According to transition-state theory on r²SCAN+rVV10, the reaction [C2H3O2]* + Ru(EtCp)2 → EtCp* + [C2H3O2]Ru(EtCp) (Ru(EtCp)2 = bis(ethylcyclopentadienyl)ruthenium) at a full inhibitor layer of acetic acid (bound by AcOH + OH* → C2H3O2* + H2O; 0.7 per nm²) on methylated amorphous SiO2 (a model of SiOCH), with 2.8 Si-CH3 and 1.4 OH per nm² (1.45 nm² cell, gas at 10 Pa) (remark: not checked against measurements; a higher saddle may lie on the way; from a constrained structure, not a true saddle; one patch of a glass that a learned potential made; the slab may have a lower form; with estimated vibrations) has a log10 of the first-order pre-exponential factor for reaction of the adsorbed species in s⁻¹ at 250 °C of 13.2 and a log k (base 10, k in s⁻¹) for the surface reaction from the adsorbed state at 250 °C of -15.7.

According to transition-state theory on r²SCAN+rVV10, the reaction HexSH → C6H13S* + H* (by S-H scission; HexSH = hexanethiol) on amorphous HfO2 surface bearing 6.7 OH groups per nm² (surface cell area 1.19 nm², p = 10 Pa) (remark: this method missed its lab check on sticking probabilities; one patch of a glass that a learned potential made; other bonds change too; with estimated vibrations) has a log10 of the first-order pre-exponential factor for reaction of the adsorbed species in s⁻¹ at 250 °C of 12.4 and a log k (base 10, k in s⁻¹) for the surface reaction from the adsorbed state at 250 °C of 9.9.

According to transition-state theory on r²SCAN+rVV10, the reaction Mo(CO)6 → Mo(CO)5* + CO* at a full inhibitor layer of hexanethiol (bound by HexSH → C6H13S* + ½ H2; 6.1 per nm²) on bare W(110) (1.48 nm² cell, gas at 10 Pa) (remark: not checked against measurements; from a constrained structure, not a true saddle; other bonds change too; the inhibitors move aside, over an unknown barrier; the top may be a constrained point on the way into the layer; with estimated vibrations) has a log10 of the first-order pre-exponential factor for reaction of the adsorbed species in s⁻¹ at 250 °C of 10.0 and a log k (base 10, k in s⁻¹) for the surface reaction from the adsorbed state at 250 °C of -15.3.

At the transition-state theory on r²SCAN+rVV10 level, the reaction Ru(chd)(CO)3 → Ru(chd)(CO)2* + CO* (Ru(chd)(CO)3 = tricarbonyl(1,3-cyclohexadiene)ruthenium) at a full inhibitor layer of butylphosphonic acid (bound by BuPO3H2 → PC4H10O3* + ½ H2; 5.6 per nm²), less one molecule per cell, on bare (100) face of TiN (surface cell area 1.78 nm², p = 10 Pa) (remark: not checked against measurements; from a constrained structure, not a true saddle; with estimated vibrations) shows a log10 of the first-order pre-exponential factor for reaction of the adsorbed species in s⁻¹ at 250 °C of 11.3 and a log k (base 10, k in s⁻¹) for the surface reaction from the adsorbed state at 250 °C of -28.6.

According to transition-state theory on r²SCAN+rVV10, the reaction O-[C3H9Si]* + Hf(NMe2)4 → O-Hf(NMe2)3* + [C3H9Si]NMe2 (Hf(NMe2)4 = tetrakis(dimethylamido)hafnium) at a full inhibitor layer of (dimethylamino)trimethylsilane (bound by SiMe3(NMe2) + H* → SiC3H9* + C2H7N; 3.4 per nm²), less one molecule per cell, on amorphous TiO2 surface bearing 4.1 OH groups per nm² (surface cell area 1.46 nm², p = 10 Pa) (remark: not checked against measurements; an unconfirmed saddle; one patch of a glass that a learned potential made; with estimated vibrations) has a log10 of the first-order pre-exponential factor for reaction of the adsorbed species in s⁻¹ at 250 °C of 9.1 and a log k (base 10, k in s⁻¹) for the surface reaction from the adsorbed state at 250 °C of -9.4.

At the transition-state theory on r²SCAN+rVV10 level, the reaction O-[C3H9Si]* + MoO2Cl2 → O-MoOCl2(O[C3H9Si])* at a full inhibitor layer of hexamethyldisilazane (bound by SiMe3(NHSiMe3) + H* → SiC3H9* + SiC3H11N; 2.7 per nm²) on amorphous Al2O3 surface bearing 7.2 OH groups per nm² (surface cell area 1.11 nm², p = 10 Pa) (remark: not checked against measurements; one patch of a glass that a learned potential made; the slab has a lower form; with estimated vibrations) shows a log10 of the first-order pre-exponential factor for reaction of the adsorbed species in s⁻¹ at 400 °C of 13.2 and a log k (base 10, k in s⁻¹) for the surface reaction from the adsorbed state at 400 °C of 2.0.

According to transition-state theory on r²SCAN+rVV10, the reaction HfCp2Me2 → C12H15Hf* + H* (by C-H scission; HfCp2Me2 = bis(cyclopentadienyl)dimethylhafnium) on bare Ru(0001) (1.01 nm² cell, gas at 10 Pa) (remark: this method missed its lab check on sticking probabilities; a lower path may exist; with estimated vibrations) has a log10 of the first-order pre-exponential factor for reaction of the adsorbed species in s⁻¹ at 250 °C of 10.6 and a log k (base 10, k in s⁻¹) for the surface reaction from the adsorbed state at 250 °C of 7.3.

At the transition-state theory on r²SCAN+rVV10 level, the reaction O-H* + Hf(MeCp)2Me(OMe) → O-Hf(MeCp)2Me* + MeOH (Hf(MeCp)2Me(OMe) = methoxo(methyl)bis(methylcyclopentadienyl)hafnium) on β-Si3N4(0001) with 6.0 OH/nm² and 6.0 NH/nm² (surface cell area 1.50 nm², p = 10 Pa) (remark: this method missed its lab check on sticking probabilities; the slab has a lower form) shows a log10 of the first-order pre-exponential factor for reaction of the adsorbed species in s⁻¹ at 250 °C of 11.0 and a log k (base 10, k in s⁻¹) for the surface reaction from the adsorbed state at 250 °C of 3.4.

According to transition-state theory on r²SCAN+rVV10, the reaction [C5H14NSi]* + CoCp2 → C5H5* + [C5H14NSi]Co(C5H5)* (CoCp2 = bis(cyclopentadienyl)cobalt) at a full inhibitor layer of (dimethylamino)trimethylsilane (bound by SiMe3(NMe2) → SiC5H14N* + ½ H2; 2.0 per nm²), less one molecule per cell, on clean Co(0001) surface (surface cell area 1.47 nm², p = 10 Pa) (remark: not checked against measurements; from a constrained structure, not a true saddle; with estimated vibrations) has a log10 of the first-order pre-exponential factor for reaction of the adsorbed species in s⁻¹ at 250 °C of 11.2 and a log k (base 10, k in s⁻¹) for the surface reaction from the adsorbed state at 250 °C of -11.4.

At the transition-state theory on r²SCAN+rVV10 level, the reaction Hf(NEtMe)4 → Hf(NEtMe)3* + NEtMe* (Hf(NEtMe)4 = tetrakis(ethylmethylamido)hafnium) at a full inhibitor layer of butanethiol (bound by BuSH → C4H9S* + ½ H2; 6.1 per nm²) on clean Cu(111) surface (surface cell area 1.48 nm², p = 10 Pa) (remark: not checked against measurements; a higher saddle may lie on the way; a surface atom is drawn up, over an unknown barrier; from a constrained structure, not a true saddle; includes a rearrangement of the surface; the top may be a constrained point on the way into the layer; with estimated vibrations) shows a log10 of the first-order pre-exponential factor for reaction of the adsorbed species in s⁻¹ at 250 °C of 12.4 and a log k (base 10, k in s⁻¹) for the surface reaction from the adsorbed state at 250 °C of -17.2.

At the transition-state theory on r²SCAN+rVV10 level, the reaction HfCl4 → HfCl4* (between the inhibitors) at a full inhibitor layer of 3-hexyne (bound by hexyne → C6H9* + ½ H2; 3.3 per nm²), less one molecule per cell, on clean Mo(110) surface (surface cell area 1.54 nm², p = 10 Pa) (remark: not checked against measurements; from a constrained structure, not a true saddle; the top may be a constrained point on the way into the layer; with estimated vibrations) shows a log10 of the first-order pre-exponential factor for reaction of the adsorbed species in s⁻¹ at 250 °C of 12.8 and a log k (base 10, k in s⁻¹) for the surface reaction from the adsorbed state at 250 °C of 10.6.

At the transition-state theory on r²SCAN+rVV10 level, the reaction O-[C4H13NSi]* + HfCl4 → O-HfCl3* + [C4H13NSi]Cl at a full inhibitor layer of bis(dimethylamino)dimethylsilane (bound by SiMe2(NMe2)2 + 2 H* → SiC4H13N* + C2H7N; 2.0 per nm²), less one molecule per cell, on amorphous WO3 with 4.1 OH per nm² (a model of tungsten's native oxide) (1.46 nm² cell, gas at 10 Pa) (remark: not checked against measurements; an upper limit; one patch of a glass that a learned potential made; the product isn't quite the equation's; with estimated vibrations) shows a log10 of the first-order pre-exponential factor for reaction of the adsorbed species in s⁻¹ at 250 °C of 13.1 and a log k (base 10, k in s⁻¹) for the surface reaction from the adsorbed state at 250 °C of -18.2.

According to transition-state theory on r²SCAN+rVV10, the reaction TiCl4 → TiCl3* + Cl* on native-oxide model for ruthenium consisting of a disordered RuO2 layer on Ru(0001) with 3.8 OH per square nanometre (surface cell area 1.57 nm², p = 10 Pa) (remark: this method missed its lab check on sticking probabilities; a lower path may exist; a structure isn't fully relaxed; its electronic state is in doubt; one patch of a glass that a learned potential made; the reference surface relaxed to a lower form) has a log10 of the first-order pre-exponential factor for reaction of the adsorbed species in s⁻¹ at 250 °C of 13.2 and a log k (base 10, k in s⁻¹) for the surface reaction from the adsorbed state at 250 °C of 3.0.

According to transition-state theory on r²SCAN+rVV10, the reaction O-H* + MoO2Cl2 → O-MoOCl2(OH)* at a full inhibitor layer of bis(dimethylamino)dimethylsilane (bound by SiMe2(NMe2)2 + H* → SiC4H12N* + C2H7N; 3.1 per nm²), less one molecule per cell, on amorphous Ta2O5 surface bearing 4.7 OH groups per nm² (surface cell area 1.27 nm², p = 10 Pa) (remark: not checked against measurements; one patch of a glass that a learned potential made; other bonds change too; the slab has a lower form; with estimated vibrations) has a log10 of the first-order pre-exponential factor for reaction of the adsorbed species in s⁻¹ at 400 °C of 10.8 and a log k (base 10, k in s⁻¹) for the surface reaction from the adsorbed state at 400 °C of 8.0.

According to transition-state theory on r²SCAN+rVV10, the reaction [C4H9S]* + Ru(EtCp)2 → EtCp* + [C4H9S]Ru(EtCp) (Ru(EtCp)2 = bis(ethylcyclopentadienyl)ruthenium) at a full inhibitor layer of butanethiol (bound by BuSH + OH* → C4H9S* + H2O; 5.7 per nm²), less one molecule per cell, on model of the native oxide film on cobalt, wurtzite CoO(0001) with bridging OH at a surface density of 5.7 nm⁻² (surface cell area 1.40 nm², p = 10 Pa) (remark: not checked against measurements; from a constrained structure, not a true saddle; with estimated vibrations) has a log10 of the first-order pre-exponential factor for reaction of the adsorbed species in s⁻¹ at 250 °C of 13.3 and a log k (base 10, k in s⁻¹) for the surface reaction from the adsorbed state at 250 °C of -48.4.

According to transition-state theory on r²SCAN+rVV10, the reaction O-[C3H9Si]* + Zr(NMe2)4 → O-Zr(NMe2)3* + [C3H9Si]NMe2 (Zr(NMe2)4 = tetrakis(dimethylamido)zirconium) at a full inhibitor layer of (dimethylamino)trimethylsilane (bound by SiMe3(NMe2) + H* → SiC3H9* + C2H7N; 3.0 per nm²), less one molecule per cell, on m-ZrO2(-111) hydroxylated with 4.5 bridging OH nm⁻² (surface cell area 1.33 nm², p = 10 Pa) (remark: not checked against measurements; from a constrained structure, not a true saddle; the top may be a constrained point on the way into the layer; with estimated vibrations) has a log10 of the first-order pre-exponential factor for reaction of the adsorbed species in s⁻¹ at 250 °C of 13.1 and a log k (base 10, k in s⁻¹) for the surface reaction from the adsorbed state at 250 °C of -1.8.